Hf2TiSi3C6 [P31m] by DFT-PBE (remark: doubtful) => low-frequency dielectric constant 19.1
PdTa<sub>2</sub>Se<sub>5</sub> (palladium tantalum selenide), two-dimensional crystal by DFT-PBEsol => lattice parameter along the a axis 3.474 Å, lattice parameter b 15.71 Å, vertical distance between the top and bottom atoms 4.784 Å
dhcp Al [P63/mmc] by AM05 => density of electronic states g(E) within roughly 0.4 eV on either side of the Fermi level 0.414 states/eV per atom
Rh<sub>2</sub>O<sub>3</sub> (rhodium oxide) [R-3c], H<sub>i</sub><sup>×</sup> center, supercell size: 40 atoms, chemical potential limit: O-rich by SevenNet-l3i5+D3(BJ) (machine-learned potential) => defect formation enthalpy ΔH<sub>f</sub> 0.34 eV
RuGe (ruthenium germanide) [Pm-3m], Pd<sub>Ru</sub> center, on 1 of 16 sublattice sites by DFT-r2SCAN (remark: doubtful) => energy of substitution 0.44 eV
Ga<sub>7</sub>AlTe<sub>4</sub>Se<sub>4</sub>, two-dimensional crystal by DFT-PBE (remark: doubtful) => electron affinity (EA) 3.77 eV
PbCdSe<sub>2</sub> (lead cadmium selenide) [Pmn2<sub>1</sub>] by PET-OMat-S (machine-learned potential) => shear modulus (VRH average) 12.79 GPa, E<sub>VRH</sub> 34.18 GPa, polycrystalline Poisson's ratio ν (Hill average) 0.336, longitudinal sound velocity v<sub>l</sub> (polycrystalline) 2.711 km s⁻¹, v<sub>t</sub> (polycrystal) 1.348 km s⁻¹, Debye temperature derived from elastic moduli 148.0 K
Zr<sub>2</sub>TiN<sub>3</sub> (zirconium titanium nitride) [P2/m] by DFT-PBEsol => density of electronic states g(E) within roughly 0.4 eV on either side of the Fermi level 0.375 states/eV per atom